Calculated properties

PET-OMAD-S (machine-learned potential) run on trigonal AlGaIn₂N₄ (P3m1, No. 156) (remark: doubtful: the cell and its end members may not have kept one structure) finished: excess enthalpy over a mechanical mixture of P3m1 InGaN₂ and P3m1 InAlN₂ = 1.419 meV atom⁻¹